Relaxed structures from a DFT study of Zr substituting for Ni at the Σ5 (310)[001] symmetric tilt grain boundary in CsCl-type NiAl; one Zr atom per 0.52 nm² of boundary, pulled along its normal at 0 K with the lateral lattice held, 112-site bicrystal 5.7 Å across at its narrowest with boundaries 13 Å apart

They can include metastable forms, forms that only their symmetry keeps from distorting, and reference structures, such as a clean host or a free molecule. Many lattices were held, and may come from another functional. Learned potentials proposed many of the starting structures, and made any amorphous part.

A periodic cell (56 Al, 54 Ni and 2 Zr atoms), relaxed in RPBE with the lattice held, which leaves a tensile stress of 6.7 GPa along z:
112
Lattice="5.8323 0 0 2.9162 9.2217 0 0 0 28.2197" pbc="T T T"
Zr 5.827 0.378 0
Al 4.348 5.479 0
Al 7.305 5.48 -0.001
Ni 2.91 7.237 1.341
Ni 5.828 7.291 1.287
Al 1.479 2.613 1.374
Al 4.341 2.613 1.374
Ni 2.91 4.549 2.136
Ni 5.827 4.59 2.077
Al 4.433 9.109 2.363
Al 7.22 9.109 2.363
Ni 5.826 1.742 3.208
Al 4.382 6.368 3.177
Al 7.272 6.368 3.178
Ni 2.911 1.821 3.339
Al 1.439 3.668 4.115
Al 4.383 3.669 4.115
Ni 2.911 8.171 4.231
Ni 5.826 8.188 4.24
Ni 2.911 5.49 5.117
Ni 5.827 5.481 5.113
Al 1.442 0.866 5.151
Al 4.381 0.866 5.151
Ni 5.827 2.771 6.011
Ni 2.912 2.774 6.051
Al 4.371 7.33 6.14
Al 7.284 7.33 6.14
Ni 5.827 9.208 7.035
Ni 5.828 0.006 7.075
Al 4.377 4.607 7.054
Al 7.279 4.606 7.054
Al 1.452 1.883 7.969
Al 4.371 1.883 7.97
Ni 2.911 6.439 8.059
Ni 5.828 6.443 8.098
Ni 2.912 3.723 8.99
Ni 5.828 3.732 8.997
Al 4.381 8.347 8.959
Al 7.275 8.347 8.959
Ni 2.912 1.042 9.878
Ni 5.829 1.026 9.869
Al 4.384 5.545 9.994
Al 7.273 5.545 9.994
Ni 2.912 7.393 10.772
Al 1.442 2.846 10.932
Al 4.384 2.846 10.932
Ni 5.829 7.472 10.901
Al 1.391 0.105 11.746
Al 4.436 0.105 11.747
Ni 5.83 4.625 12.031
Ni 2.914 4.666 11.974
Al 4.345 6.601 12.736
Al 7.314 6.6 12.736
Ni 5.829 1.923 12.822
Ni 2.913 1.978 12.769
Al 1.476 3.737 14.11
Al 4.35 3.736 14.109
Ni 2.91 8.317 14.106
Zr 5.829 8.838 14.11
Ni 5.829 1.925 15.397
Ni 2.913 1.979 15.451
Al 4.344 6.603 15.484
Al 7.315 6.602 15.484
Ni 5.829 4.626 16.186
Ni 2.914 4.668 16.246
Al 1.391 0.107 16.473
Al 4.436 0.107 16.473
Al 1.442 2.848 17.287
Al 4.385 2.848 17.287
Ni 5.83 7.475 17.318
Ni 2.912 7.395 17.448
Al 4.385 5.547 18.225
Al 7.273 5.547 18.225
Ni 2.913 1.044 18.34
Ni 5.829 1.028 18.35
Ni 2.912 3.725 19.227
Ni 5.829 3.734 19.223
Al 4.382 8.35 19.261
Al 7.275 8.35 19.26
Ni 5.828 6.445 20.121
Al 1.452 1.886 20.249
Al 4.371 1.886 20.249
Ni 2.912 6.441 20.161
Ni 5.828 0.008 21.145
Al 4.377 4.609 21.164
Al 7.279 4.609 21.164
Ni 5.828 9.211 21.185
Al 4.372 7.332 22.079
Al 7.284 7.332 22.08
Ni 2.912 2.776 22.168
Ni 5.828 2.774 22.207
Al 1.442 0.868 23.069
Al 4.381 0.868 23.069
Ni 2.912 5.492 23.1
Ni 5.828 5.483 23.107
Ni 2.911 8.174 23.988
Ni 5.827 8.19 23.979
Al 1.44 3.67 24.104
Al 4.383 3.67 24.104
Ni 2.911 1.823 24.882
Ni 5.826 1.744 25.011
Al 4.382 6.37 25.042
Al 7.272 6.37 25.041
Al 4.433 9.11 25.856
Al 7.22 9.11 25.857
Ni 2.91 4.55 26.084
Ni 5.827 4.591 26.139
Al 1.479 2.614 26.846
Al 4.342 2.615 26.846
Ni 2.91 7.237 26.879
Ni 5.828 7.292 26.931
Ni 2.913 0.898 28.216

A periodic cell (56 Al, 54 Ni and 2 Zr atoms), relaxed in RPBE with the lattice held, which leaves a tensile stress of 10.4 GPa along z:
112
Lattice="5.8323 0 0 2.9162 9.2217 0 0 0 29.0183" pbc="T T T"
Ni 2.912 0.886 0.007
Ni 5.826 7.23 1.329
Al 1.48 2.553 1.415
Al 4.339 2.553 1.415
Ni 2.91 7.166 1.373
Ni 5.825 4.543 2.128
Ni 2.91 4.496 2.195
Al 4.417 9.053 2.446
Al 7.234 9.053 2.446
Ni 5.826 1.706 3.301
Al 4.378 6.334 3.274
Al 7.274 6.333 3.274
Ni 2.91 1.773 3.44
Al 1.44 3.638 4.222
Al 4.381 3.638 4.222
Ni 2.91 8.14 4.389
Ni 5.827 8.163 4.379
Al 1.439 0.851 5.297
Al 4.382 0.851 5.297
Ni 2.911 5.47 5.263
Ni 5.827 5.463 5.254
Ni 2.911 2.773 6.198
Ni 5.827 2.776 6.176
Al 4.37 7.322 6.324
Al 7.284 7.322 6.324
Al 4.373 4.612 7.25
Al 7.281 4.612 7.25
Ni 5.827 9.213 7.224
Ni 5.827 0.011 7.275
Al 1.451 1.902 8.175
Al 4.369 1.902 8.175
Ni 5.827 6.449 8.326
Ni 2.91 6.451 8.302
Ni 2.911 3.753 9.237
Ni 5.827 3.759 9.242
Al 4.382 8.373 9.203
Al 7.271 8.373 9.203
Ni 2.911 1.083 10.11
Ni 5.827 1.061 10.121
Al 4.382 5.584 10.277
Al 7.272 5.584 10.277
Ni 2.911 7.449 11.059
Al 1.443 2.89 11.226
Al 4.379 2.89 11.226
Ni 5.828 7.517 11.2
Al 1.404 0.17 12.052
Al 4.418 0.17 12.053
Ni 2.911 4.728 12.303
Ni 5.828 4.68 12.375
Ni 2.911 2.055 13.127
Al 4.339 6.671 13.086
Al 7.315 6.67 13.086
Ni 5.827 1.993 13.168
Al 1.469 3.783 14.505
Al 4.354 3.781 14.506
Ni 2.909 8.334 14.513
Zr 5.827 8.935 14.505
Ni 5.827 1.989 15.839
Ni 2.911 2.053 15.883
Al 4.341 6.667 15.924
Al 7.314 6.666 15.924
Ni 5.828 4.677 16.637
Ni 2.911 4.724 16.705
Al 1.404 0.167 16.956
Al 4.419 0.166 16.955
Al 1.442 2.886 17.783
Al 4.38 2.887 17.783
Ni 5.827 7.513 17.81
Ni 2.911 7.447 17.949
Al 4.38 5.581 18.731
Al 7.273 5.581 18.732
Ni 2.911 1.081 18.898
Ni 5.827 1.057 18.889
Ni 2.91 3.749 19.772
Ni 5.826 3.757 19.764
Al 4.382 8.369 19.806
Al 7.271 8.369 19.806
Ni 2.91 6.446 20.708
Ni 5.827 6.445 20.683
Al 1.451 1.898 20.834
Al 4.369 1.898 20.834
Ni 5.826 0.008 21.734
Al 4.373 4.608 21.759
Al 7.28 4.608 21.759
Ni 5.826 9.209 21.784
Al 4.369 7.318 22.684
Al 7.284 7.318 22.684
Ni 2.91 2.769 22.81
Ni 5.826 2.771 22.834
Al 1.438 0.847 23.713
Al 4.381 0.847 23.713
Ni 2.91 5.467 23.745
Ni 5.826 5.46 23.754
Ni 2.91 8.135 24.619
Ni 5.825 8.158 24.631
Al 1.439 3.636 24.787
Al 4.38 3.636 24.786
Ni 2.91 1.77 25.569
Ni 5.825 1.704 25.709
Al 4.378 6.33 25.735
Al 7.274 6.329 25.735
Al 4.416 9.05 26.561
Al 7.235 9.05 26.561
Ni 2.909 4.493 26.814
Ni 5.825 4.539 26.882
Al 1.481 2.549 27.596
Al 4.337 2.549 27.596
Ni 2.909 7.166 27.636
Ni 5.826 7.228 27.677
Zr 5.826 0.285 29.014
Al 4.352 5.436 29.015
Al 7.299 5.439 29.014

A periodic cell (56 Al, 54 Ni and 2 Zr atoms), relaxed in RPBE with the lattice held, which leaves a tensile stress of 13.5 GPa along z:
112
Lattice="5.8323 0 0 2.9162 9.2217 0 0 0 29.817" pbc="T T T"
Ni 2.91 7.106 1.418
Ni 5.825 7.171 1.4
Al 1.481 2.5 1.462
Al 4.337 2.5 1.463
Ni 5.825 4.497 2.17
Ni 2.91 4.444 2.279
Al 4.403 9.001 2.535
Al 7.248 9.002 2.533
Ni 5.825 1.667 3.395
Al 4.376 6.294 3.379
Al 7.274 6.294 3.379
Ni 2.909 1.727 3.548
Al 1.438 3.605 4.34
Al 4.381 3.605 4.34
Ni 2.909 8.11 4.549
Ni 5.825 8.134 4.515
Al 1.437 0.834 5.447
Al 4.381 0.834 5.446
Ni 2.909 5.446 5.409
Ni 5.825 5.445 5.409
Ni 2.91 2.765 6.354
Ni 5.825 2.772 6.351
Al 4.369 7.31 6.508
Al 7.283 7.31 6.508
Al 4.367 4.61 7.446
Al 7.283 4.61 7.446
Ni 5.826 9.212 7.425
Ni 5.825 0.007 7.468
Al 1.449 1.91 8.384
Al 4.368 1.909 8.384
Ni 5.825 6.447 8.54
Ni 2.908 6.456 8.54
Al 4.381 8.385 9.446
Al 7.269 8.385 9.446
Ni 2.909 3.773 9.481
Ni 5.825 3.776 9.485
Ni 2.908 1.109 10.342
Ni 5.826 1.086 10.377
Al 4.38 5.615 10.553
Al 7.27 5.615 10.553
Ni 2.909 7.494 11.344
Al 1.442 2.925 11.513
Al 4.375 2.926 11.513
Ni 5.825 7.552 11.498
Al 1.415 0.219 12.358
Al 4.403 0.218 12.359
Ni 2.908 4.775 12.617
Ni 5.826 4.724 12.717
Al 4.337 6.72 13.43
Al 7.313 6.72 13.43
Ni 5.824 2.05 13.492
Ni 2.909 2.113 13.475
Al 1.458 3.802 14.899
Al 4.359 3.8 14.899
Ni 2.906 8.318 14.897
Zr 5.824 9.017 14.901
Ni 2.908 2.115 16.325
Ni 5.825 2.052 16.31
Al 4.336 6.722 16.371
Al 7.313 6.721 16.371
Ni 5.825 4.725 17.082
Ni 2.908 4.778 17.187
Al 1.416 0.221 17.445
Al 4.402 0.22 17.443
Al 1.442 2.927 18.288
Al 4.375 2.927 18.288
Ni 5.825 7.553 18.304
Ni 2.909 7.497 18.457
Al 4.38 5.616 19.249
Al 7.27 5.616 19.249
Ni 5.825 1.087 19.424
Ni 2.909 1.111 19.461
Ni 2.909 3.775 20.319
Ni 5.825 3.776 20.317
Al 4.38 8.387 20.355
Al 7.269 8.387 20.356
Ni 5.826 6.449 21.26
Ni 2.908 6.457 21.263
Al 1.449 1.911 21.418
Al 4.368 1.911 21.418
Ni 5.825 0.01 22.334
Al 4.367 4.612 22.355
Al 7.283 4.611 22.356
Ni 5.825 9.214 22.376
Al 4.369 7.311 23.293
Al 7.282 7.312 23.293
Ni 2.91 2.766 23.449
Ni 5.825 2.774 23.449
Al 1.437 0.836 24.355
Al 4.381 0.835 24.356
Ni 2.909 5.448 24.391
Ni 5.826 5.445 24.394
Ni 2.909 8.111 25.251
Ni 5.825 8.135 25.287
Al 1.438 3.605 25.462
Al 4.38 3.605 25.462
Ni 2.909 1.725 26.253
Ni 5.825 1.669 26.409
Al 4.376 6.295 26.421
Al 7.275 6.295 26.422
Al 4.402 9.001 27.266
Al 7.247 9.002 27.269
Ni 2.91 4.444 27.526
Ni 5.825 4.496 27.624
Al 1.482 2.499 28.34
Al 4.337 2.499 28.34
Ni 2.909 7.106 28.384
Ni 5.824 7.17 28.401
Zr 5.827 0.203 29.81
Ni 2.912 0.901 29.81
Al 4.359 5.418 29.809
Al 7.29 5.42 29.809

A periodic cell (56 Al, 54 Ni and 2 Zr atoms), relaxed in RPBE with the lattice held, which leaves a tensile stress of 15.5 GPa along z:
112
Lattice="5.8323 0 0 2.9162 9.2217 0 0 0 30.6157" pbc="T T T"
Ni 2.909 0.948 -0.003
Al 1.48 2.456 1.53
Al 4.337 2.455 1.53
Ni 2.909 7.046 1.48
Ni 5.823 7.108 1.53
Ni 5.824 4.456 2.207
Ni 2.909 4.38 2.44
Al 4.388 8.954 2.631
Al 7.26 8.954 2.629
Ni 5.824 1.626 3.502
Al 4.376 6.253 3.508
Al 7.273 6.252 3.508
Ni 2.909 1.68 3.667
Al 1.432 3.566 4.482
Al 4.386 3.567 4.482
Ni 2.908 8.089 4.716
Ni 5.825 8.11 4.652
Ni 2.909 5.418 5.548
Al 1.438 0.819 5.606
Al 4.38 0.819 5.606
Ni 5.825 5.429 5.588
Ni 2.909 2.749 6.521
Ni 5.825 2.765 6.554
Al 4.368 7.3 6.691
Al 7.283 7.299 6.691
Al 1.46 4.607 7.645
Al 4.358 4.607 7.646
Ni 5.825 9.211 7.638
Ni 5.824 0 7.653
Al 1.449 1.913 8.6
Al 4.367 1.913 8.6
Ni 5.825 6.449 8.737
Ni 2.908 6.464 8.772
Ni 2.909 3.795 9.741
Ni 5.824 3.785 9.701
Al 4.379 8.395 9.686
Al 7.269 8.394 9.686
Ni 2.908 1.125 10.575
Ni 5.825 1.105 10.64
Al 4.385 5.647 10.81
Al 7.264 5.646 10.809
Ni 2.908 7.532 11.624
Al 1.441 2.962 11.782
Al 4.376 2.962 11.782
Ni 5.826 7.585 11.79
Al 1.429 0.259 12.659
Al 4.39 0.259 12.661
Ni 2.908 4.832 12.862
Ni 5.825 4.759 13.086
Ni 5.826 2.103 13.758
Ni 2.908 2.166 13.806
Al 4.337 6.76 13.763
Al 7.312 6.76 13.763
Al 1.438 3.769 15.297
Al 4.379 3.769 15.297
Ni 2.905 8.273 15.29
Zr 5.822 9.095 15.3
Ni 5.825 2.114 16.843
Ni 2.908 2.172 16.791
Al 4.334 6.768 16.833
Al 7.314 6.768 16.833
Ni 5.825 4.771 17.53
Ni 2.908 4.839 17.735
Al 1.429 0.268 17.942
Al 4.389 0.267 17.94
Al 1.442 2.969 18.818
Al 4.375 2.969 18.817
Ni 5.824 7.591 18.803
Ni 2.908 7.541 18.975
Al 4.385 5.655 19.788
Al 7.264 5.655 19.788
Ni 2.908 1.132 20.027
Ni 5.824 1.113 19.961
Ni 2.909 3.804 20.859
Ni 5.824 3.793 20.897
Al 4.379 8.402 20.913
Al 7.269 8.402 20.913
Ni 2.907 6.472 21.827
Ni 5.825 6.457 21.862
Al 1.449 1.922 22
Al 4.367 1.921 22
Ni 5.825 0.01 22.947
Al 1.459 4.614 22.953
Al 4.358 4.615 22.953
Ni 5.824 9.22 22.96
Al 4.368 7.307 23.907
Al 7.282 7.307 23.907
Ni 5.824 2.772 24.045
Ni 2.909 2.757 24.084
Al 1.437 0.827 24.995
Al 4.38 0.826 24.995
Ni 2.909 5.425 25.043
Ni 5.825 5.434 25.012
Ni 2.908 8.095 25.881
Ni 5.825 8.116 25.946
Al 1.433 3.574 26.12
Al 4.385 3.575 26.12
Ni 2.909 1.688 26.931
Ni 5.824 1.639 27.105
Al 4.375 6.259 27.088
Al 7.274 6.258 27.088
Al 4.389 8.962 27.965
Al 7.26 8.962 27.965
Ni 2.91 4.391 28.184
Ni 5.824 4.456 28.377
Al 1.482 2.459 29.075
Al 4.335 2.458 29.076
Ni 2.909 7.056 29.11
Ni 5.824 7.116 29.06
Zr 5.826 0.125 30.607
Al 4.378 5.452 30.593
Al 7.27 5.453 30.594

A periodic cell (56 Al, 54 Ni and 2 Zr atoms), relaxed in RPBE with the lattice held, which leaves a tensile stress of 15.9 GPa along z:
112
Lattice="5.8323 0 0 2.9162 9.2217 0 0 0 31.015" pbc="T T T"
Ni 2.905 7.038 1.546
Al 1.478 2.449 1.576
Al 4.333 2.448 1.577
Ni 5.82 7.085 1.652
Ni 5.821 4.44 2.261
Ni 2.906 4.355 2.564
Al 4.377 8.945 2.695
Al 7.265 8.945 2.693
Ni 5.821 1.623 3.563
Al 4.372 6.239 3.601
Al 7.271 6.239 3.601
Ni 2.905 1.669 3.739
Al 1.424 3.553 4.573
Al 4.388 3.554 4.574
Ni 5.822 8.107 4.724
Ni 2.907 8.091 4.807
Ni 2.905 5.406 5.631
Al 1.436 0.818 5.692
Al 4.377 0.817 5.691
Ni 5.823 5.426 5.698
Ni 2.906 2.741 6.612
Ni 5.822 2.76 6.668
Al 4.366 7.3 6.781
Al 7.28 7.301 6.78
Ni 5.822 0 7.742
Al 1.462 4.608 7.745
Al 4.35 4.608 7.745
Ni 5.823 9.215 7.75
Al 1.447 1.916 8.708
Al 4.365 1.915 8.709
Ni 5.823 6.455 8.823
Ni 2.906 6.475 8.878
Ni 5.822 3.79 9.793
Al 4.377 8.398 9.799
Al 7.269 8.399 9.799
Ni 2.907 3.809 9.858
Ni 2.906 1.125 10.68
Ni 5.823 1.109 10.767
Al 4.388 5.662 10.916
Al 7.257 5.662 10.916
Ni 2.907 7.546 11.752
Al 1.441 2.976 11.888
Al 4.373 2.977 11.888
Ni 5.824 7.592 11.927
Al 1.436 0.27 12.794
Al 4.379 0.271 12.796
Ni 2.907 4.86 12.928
Ni 5.824 4.776 13.232
Ni 5.824 2.129 13.834
Ni 2.907 2.178 13.943
Al 4.334 6.768 13.915
Al 7.312 6.769 13.914
Al 1.416 3.668 15.493
Al 4.397 3.669 15.491
Ni 2.905 8.209 15.5
Zr 5.82 9.12 15.499
Ni 2.907 2.184 17.05
Al 4.333 6.772 17.087
Al 7.311 6.772 17.087
Ni 5.823 2.136 17.159
Ni 5.823 4.78 17.769
Ni 2.904 4.867 18.08
Al 1.434 0.276 18.202
Al 4.378 0.275 18.2
Al 1.439 2.98 19.109
Al 4.373 2.98 19.109
Ni 5.822 7.599 19.074
Ni 2.906 7.551 19.249
Al 4.388 5.666 20.084
Al 7.255 5.666 20.085
Ni 5.822 1.111 20.231
Ni 2.905 1.128 20.316
Ni 2.906 3.812 21.136
Ni 5.821 3.792 21.207
Al 4.375 8.402 21.202
Al 7.267 8.403 21.201
Ni 2.905 6.478 22.122
Ni 5.821 6.46 22.177
Al 1.446 1.918 22.29
Al 4.364 1.919 22.289
Ni 5.821 0.005 23.26
Al 1.461 4.61 23.253
Al 4.349 4.611 23.252
Ni 5.821 9.22 23.251
Al 4.365 7.303 24.218
Al 7.278 7.303 24.219
Ni 5.821 2.763 24.33
Ni 2.905 2.743 24.389
Al 1.434 0.82 25.309
Al 4.375 0.819 25.309
Ni 5.821 5.427 25.301
Ni 2.904 5.408 25.365
Ni 2.905 8.093 26.19
Ni 5.821 8.109 26.277
Al 1.423 3.555 26.426
Al 4.386 3.555 26.427
Ni 2.904 1.67 27.261
Ni 5.82 1.625 27.438
Al 4.369 6.241 27.396
Al 7.271 6.241 27.397
Al 4.376 8.945 28.305
Al 7.265 8.945 28.307
Ni 2.905 4.356 28.439
Ni 5.819 4.438 28.731
Ni 5.82 7.084 29.345
Al 1.478 2.448 29.424
Al 4.332 2.448 29.423
Ni 2.904 7.037 29.454
Zr 5.823 0.099 31.007
Ni 2.906 1.008 31.008
Al 4.394 5.548 31.007
Al 7.248 5.547 31.008
